DFT results

PBEsol gives rhombohedral Ag$_4$CaSb$_2$ (R$\bar{3}$m) a density of states within about 0.2 eV of the Fermi level of 0.172 states/eV per atom, a shear modulus (Hill average) of 16.65 GPa, a Young's modulus (Hill average) of 46.01 GPa, an elastic constant C11 of 130.6 GPa, an elastic constant C12 of 61.43 GPa and an elastic constant C13 of 36.50 GPa.